Simulation summary

TM run on Cs3CrO8 in No. 121 finished: largest on-site spin moment = 1.150 μB, median energy of optical excitations = 8.502 eV
TASK run on Ba7FeBi2O2 in I4/mmm (remark: doubtful) finished: magnetic moment per atom = 0.5 μB/atom